DFT results

compound  symmetry  case  functional  remark  result
4H-SiC  P63mc  B on Si's site next to Mg on Si's site, on the quasi-cubic site of Si and the quasi-cubic site of Si, net spin 3 μB at charge 0 and 2 μB at charge -1, in a metastable form at charge -1  HSE  the spin is unsure; such values missed their lab check  relaxation energy in charge state 0, from the equilibrium geometry of charge state -1 0.29 eV; S_HR in charge state 0, from the geometry of charge state -1 4.4; effective phonon energy ħΩ in charge state 0, along the 0/-1 configuration coordinate 55 meV; relaxation energy in charge state -1, from the equilibrium geometry of charge state 0 0.30 eV; S_HR in charge state -1, from the geometry of charge state 0 4.1; effective phonon energy ħΩ in charge state -1, along the 0/-1 configuration coordinate 62 meV
a-Ga-Zn-O (cation ratio Ga:Zn = 5:1)  -  O atom (bonded to 3 Ga; 3.06 Å from the defect) at an O vacancy (charge 0; the missing O was bonded to 3 Ga; nearest metals Ga at 1.5 Å, Ga at 1.7 Å, Ga at 2.4 Å, Ga at 3.1 Å and Ga at 3.4 Å)  HSE06 on r2SCAN geometries  such values missed their lab check; a learned potential made the glass  ¹⁷O quadrupole coupling C_Q (eQV_zz/h) 7.11 MHz
clean GaN(10-10)  -  B atom (bonded to 3 F, and to N of the surface) of intact adsorbed BF3, 1.01 nm⁻² coverage  r2SCAN on r2SCAN+rVV10 geometries  partly dissociated, with a bond stretched by over 18%  ground-state Bader charge of B 2.42 e; atoms-in-molecules (AIM) charge on B with the core vacancy present and its charge counted 2.03 e; Bader electrons gained by the adsorbate upon core-hole creation (overestimates the charge transfer) 0.72
orthorhombic titanium silicide (TiSi2)  Fddd  unsupported 1.24-nm-thick nanosheet with (111) faces, made, a < b < c setting, 20 atomic layers, Si-terminated on both faces with the cut 0.28 Å above the next Si layer, ordered F adlayer of 4.4 atoms/nm² on the top face  r²SCAN  -  relaxed interlayer spacing d_1,2 (layers numbered from the top) 0.398 angstrom; relaxed interlayer spacing d_2,3 (layers numbered from the top) 0.686 angstrom; relaxed interlayer spacing d_3,4 (layers numbered from the top) 0.373 angstrom
free-standing HfO2 slab (parent phase: polar orthorhombic Pca21, orientation: (111), cation layers: 5)  -  polar axis c, 1 O²⁻ added on the positive face and 1 O²⁻ removed from the negative face per 45 Å² cell  r2SCAN+rVV10  not checked against measurements; the k-mesh can miss a band edge  E_ea (positively polarised face) 2.30 eV
tetragonal Ta-Al compound TaAl3  I4/mmm  D022 structure, uniaxial tension along [100] at a constant hydrostatic pressure of 4 GPa, all other stress components relaxed, stress and strain measured from the hydrostatic state  GGA-PBEsol  past the first instability in r2SCAN  true stress at 13.8% tensile strain 22.2 GPa; true stress at 14.4% tensile strain 21.9 GPa; true stress at 15% tensile strain 20.7 GPa
amorphous AlN with one added Sr atom  -  ground-state site in each structural model, averaged over models  HSE06 on r2SCAN geometries  not checked against measurements; a learned potential made the glass; a charge between them is left out, as it didn't stay on the guest  (+2/0) thermodynamic transition level above the valence band edge 2.44 eV
zinc-blende Si0.5Ge0.5  -  vanadium in an interstitial position, an ordered alloy, charge 0, spin 1/2, about C3v symmetry, nucleus: Si with 4 Ge at 2.39 to 2.40 Å, 4.6 Å from the atom with the most spin, mean of 6 alike  DD-PBE0 on HSE06 geometries  the ground state is unsure  Voronoi spin population of the atom -0.002 electrons
gallium arsenide (GaAs)  -  Ga_As defect, spin magnetic moments of 3 and 2 μB in charge states +1 and 0, respectively  HSE  the spin is unsure; such energies were too low in their lab check  E_em for electron capture at q = +1 (vertical, if radiative) 0.96 eV; vertical optical transition energy for hole ionization at q = +1 0.39 eV
bare Mo(110)  -  band of the bend of CH bonded to two C and two Mo (mixed with the bend of CH bonded to two C and Mo; C-C stretch of CH bonded to two C and Mo; the 4th highest in wavenumber of 7 such; 2 modes per cell) at the reacting site before the step C5H5* + H* → CpH (earlier: CpH dissociates at a bond to H), 1.1 nm² cell  GGA-PBEsol  such values missed their lab check in r2SCAN+rVV10  intensity-weighted centroid of the harmonic frequencies 1002 cm⁻¹
gas-phase dissociative ionization e⁻ + NbCl5(PMe3) → NbCl4(PMe3) + Cl⁺ + 2 e⁻  -  -  B2GP-PLYP-D3(BJ)//ωB97X-D3(BJ)  not checked against measurements  thermodynamic energy threshold E_thr at 0 K 16.00 eV
wz-GaN with a cation-site In concentration of 8.33%  -  film orientation (0001), -3% biaxial strain, single quasi-random Ga44In4N48 supercell, lowest unconstrained path located for switching 48 formula units  GGA-PBEsol  not checked against measurements  ferroelectric switching barrier 126.0 meV per formula unit
CH2CCH* + O* → CHCCH* + OH* on Ir(100)  -  -  rev-vdW-DF2  -  C-H bond length in the transition state (breaking bond) 1.53 angstrom; d_TS(H-O), forming bond 1.10 angstrom; absolute value of the transition-state imaginary frequency, frozen slab 659 cm⁻¹; transition-state net Bader charge of the adsorbate -0.95 e; zero-point vibrational energy correction to the forward reaction barrier -0.15 eV
a-In-Ga-O (cation ratio In:Ga = 1:5)  -  O atom (bonded to 3 Ga; 2.53 Å from the defect) at an O vacancy holding two H (charge 0; as two H on metals; the missing O was bonded to 3 Ga; nearest metals Ga at 1.9 Å, Ga at 1.9 Å, Ga at 2.1 Å, Ga at 3.1 Å and Ga at 3.6 Å)  r²SCAN  such values missed their lab check; a learned potential made the glass  ¹⁷O quadrupole coupling C_Q (eQV_zz/h) 5.13 MHz; electric field gradient asymmetry parameter 0.78
cyclo[C(CHCH3)CH(O)CHCHCH]_ads → cyclo[C(CHCH2)CH(O)CHCHCH]_ads + H_ads at the rhodium (100) surface  -  -  non-spin-polarized r2SCAN+rVV10//rev-vdW-DF2 in VASP  the same calculation in rev-vdW-DF2 missed its lab check; these minima needn't be the lowest  activation barrier of the forward step, referenced to the local minimum just before the saddle point 0.029 eV; intrinsic reverse barrier from the local minimum adjoining the transition state on the product side 0.650 eV
α-cristobalite SiO2(101) with single silanols (one OH per surface Si) at 4.9 per nm²  -  reaction O-WF5* + H2 → O-WHF4* + HF (co-reactant's ligand exchange; following O-H* + WF6 → O-WF5* + HF; the grafted W is bonded to one O of the surface), A = 1.63 nm² per surface cell  RPBE//r2SCAN+rVV10  r2SCAN+rVV10 missed its lab check on barriers  transition-state energy relative to the adsorbed state 1.78 eV; E_TS relative to separated reactants 1.85 eV; activation energy of the reverse reaction starting from the adsorbed products 0.18 eV; energetic span of the reaction path, desorption included (largest rise from any state to a later one) 1.90 eV
ferroelectric LiNbO3  R3c  Fe_Li defect  r²SCAN  -  minimum Fe–O interatomic distance in charge state +7 1.79 angstrom; off-centre displacement of the Fe atom at charge +7 0.27 angstrom; minimum Fe–O interatomic distance in charge state +4 1.82 angstrom; off-centre displacement of the Fe atom at charge +4 0.18 angstrom; minimum Fe–O interatomic distance in charge state +2 1.95 angstrom; off-centre displacement of the Fe atom at charge +2 0.04 angstrom
H3O⁺-assisted hydrolysis of Ge(OH)3–SiH3 (a cluster mimicking SiGe) at the Ge–Si bond in water  -  reactants plus 3 explicit H2O, etchant conc. 1 M, dissociative mechanism  r2SCAN-D4/SMD//B3LYP-D4  this method missed its lab check; probably too high, as the hydronium must stay beside the bond; ωB97M-V's barriers for Ge and SiGe are far above those from measured etch rates  effective activation Gibbs energy at 25 °C (maximum rise above the lowest preceding minimum, reactants included) 208.5 kJ mol⁻¹; log10 of the per-bond transition state theory rate in s⁻¹ at 25 °C in 1 M etchant -23.7
Al(N(CH3)3) adsorbed on Al/Cu-terminated θ-CuAl2(101)  -  -  rev-vdW-DF2  -  d(Al_ads–Cu_surf), shortest 2.50 angstrom; shortest adsorbate-surface Al-Al bond length 2.70 angstrom; r(Al–N) within the adsorbate 2.11 angstrom; longest intra-adsorbate C-N bond length 1.49 angstrom
the aqueous oxidation of the Ge-Si bond of Ge(OH)3-SiH3 (a cluster model of SiGe) by HO2⁻  -  3 further explicit waters, etchant at 1 mol/L, multistep oxidation  r2SCAN-D4/SMD//B3LYP-D4  this method missed its lab check; another saddle is lower in this method; ωB97M-V's barriers for Ge and SiGe are far above those from measured etch rates  activation free energy at 25 °C (largest rise from the reactants or any earlier minimum, on or off the pathway) 48.4 kJ mol⁻¹; log10 of the per-bond transition state theory rate in s⁻¹ at 25 °C in 1 M etchant 4.3
(110)-oriented SrTiO3/CaTiO3 perovskite superlattice  -  1 and 3 cation planes in turn, stress-free, space group Pcc2  r2SCAN+rVV10  not checked against measurements  computed energy band gap 2.76 eV
a-In-Zn-O (cation ratio In:Zn = 2:1)  -  O atom (bonded to 3 In and 1 Zn; 2.83 Å from the defect) at interstitial H (charge -1; as H on metal; nearest metals Zn at 1.6 Å, Zn at 2.4 Å, In at 2.7 Å, In at 3.3 Å and In at 3.4 Å)  r²SCAN  not checked against measurements; a learned potential made the glass; usually not the lowest form at this charge; without the cell's charged background, about 0.2 eV higher per unit of positive charge; with the core hole its sign may differ  O 1s BE shift (initial state only) vs. mean O BE of the defect-free film -0.57 eV; change in the atom's initial-state O 1s binding energy on introducing the defect -0.18 eV
hydroxylated (0001) slab of hexagonal La2O3 (OH coverage: 10.0 nm⁻²)  -  surface O atom (bonded to H and 2 La, and to C of the adsorbate; 0.3 Å above the adsorbate-free surface's top heavy atom) beside intact adsorbed acetic acid, 0.83 nm⁻² coverage  r2SCAN on r2SCAN+rVV10 geometries  one of several forms of this termination; the surface is metastable, as it has a lower form; at best metastable, as a reacted form is lower; a bond of the surface opens  ground-state Bader charge of O -1.18 e
homogeneous gas reaction in which Pt(CH3)2 oxidatively adds SiHCl3 to afford PtH(SiCl3)(CH3)2  -  -  r2SCAN-D4//ωB97X-D3(BJ)  the same calculation in ωB97M-V missed its lab check on activation energies  singlet TS enthalpy at 298 K with respect to the isolated reactants (step 2 of 2) -113.3 kJ mol⁻¹
amorphous In-Ga-Zn oxide (In:Ga:Zn = 3:1:1)  -  O atom (bonded to 3 In; 3.00 Å from the defect) at an O vacancy with one H 3.6 Å away (charge -1; as H on metal; the missing O was bonded to 2 In and 1 Zn; the metals nearest to the vacant site are In at 1.6 Å, In at 2.1 Å, In at 2.2 Å, Zn at 2.6 Å and Zn at 3.1 Å)  r²SCAN  such values missed their lab check; a learned potential made the glass; it may ionize in a larger cell; metals trap two of the electrons, and in HSE06 such forms are almost never as stable as charge +1  ¹⁷O quadrupole coupling C_Q (eQV_zz/h) -3.71 MHz; electric field gradient asymmetry parameter 0.53
fluorinated (-111)-oriented slab of monoclinic HfO2 with 18.3 × 10¹⁴ fluorine atoms per cm²  -  reaction Hf(acac)4* → Hf vacancy + Hf(acac)4(g) at a top Hf atom (originally bonded to 6 F; already out on the surface, 6.3 Å from its lattice site), rebuilt surface, 1.31 nm² simulation cell  HSE06-D3(BJ)//r2SCAN+rVV10  not checked against measurements; a state may be metastable; crowded by its periodic images; the surface has many rebuilt forms, and lower ones may exist; the surface is metastable, as it has a lower form  ΔE_des of the etch product 3.86 eV
F-substituted R3m InGaZnO4 (O-site fraction 1%, dopant density 4.9×10²⁰ cm⁻³)  -  Ga and Zn in separate layers, periodic neutral dopants, site beside 1 Ga and 3 Zn, undoped r2SCAN lattice, site symmetry 3m, no SOC  LAK on r2SCAN geometries  not checked against measurements; another form is close in energy, and other methods may prefer it  E_F − E_C (undoped host with the same number of electrons in jellium) 0.763 eV
a-In-Zn-O (cation ratio In:Zn = 1:2)  -  O atom (bonded to 1 In and 3 Zn at 1.94 to 2.07 Å), quenched sample no. 6, free of defects  LAK on r2SCAN geometries  such values missed their lab check; a learned potential made the glass  ¹⁷O quadrupole coupling C_Q (eQV_zz/h) -2.49 MHz
LiF(100) surface  -  ligand transfer F* + SiCl3(CH3) → Cl* + SiFCl2(CH3), which hands Cl to a top Li atom (originally bonded to 5 F), surface area of 1.18 nm² per cell  transition-state theory on ωB97M-V//r2SCAN+rVV10  r2SCAN+rVV10 missed its lab check on barriers; a lower path may exist; the products lie above the transition state  log10 of the reaction rate per free site (s⁻¹) from the gas at 1 Torr and 150 °C -6.0; log10 of the reaction rate per free site (s⁻¹) from the gas at 1 Torr and 250 °C -4.6; log10 of the reaction rate per free site (s⁻¹) from the gas at 1 Torr and 350 °C -3.7; log10 of the surface reaction rate constant in s⁻¹ at 150 °C, from the adsorbed state 1.4; log10 of the surface reaction rate constant in s⁻¹ at 250 °C, from the adsorbed state 3.5; log10 of the surface reaction rate constant in s⁻¹ at 350 °C, from the adsorbed state 4.9
H-covered diamond(001)-2×1  -  reaction NH2(g) + H* → NH3(g) (abstraction by a radical) at a surface C atom, 1.01 nm² cell  RPBE//r2SCAN+rVV10  not checked against measurements  reactant adsorption energy (negative if bound) 0.03 eV; net reaction energy including product desorption, from separated reactants to separated products -0.32 eV; ΔE_rxn from the separated reactants to the adsorbed products, prior to desorption -0.31 eV; energy of desorption of the gaseous product -0.01 eV
monoclinic indium gallium zinc oxide (InGaZnO4)  P2/m  Ga_Zn-v_Zn associate, cation-ordered structure, total magnetic moment 1 μB for q = +2 and 0 μB for q = +1  r²SCAN  one charge is never the lowest (negative U); this method missed its lab check  (+2/+1) thermodynamic transition level above the valence band edge 0.08 eV; (+2/+1) thermodynamic transition level below the conduction band edge 1.72 eV
(2×1)-reconstructed Si(100) surface with each dimer atom capped by a single Br  -  etch step (*Si)2SiBr2 + F2(g) → (*Si)SiBr2F + *SiF (F2 breaking the Si-Si back bond; once the site has reacted with 1 Br2), simulation cell of 1.18 nm²  RPBE//r2SCAN+rVV10  not checked against measurements; includes the strain of a crowded layer; one ligand starts as a bridge to another atom; other bonds change too  reaction energy from separated reactants to product -6.99 eV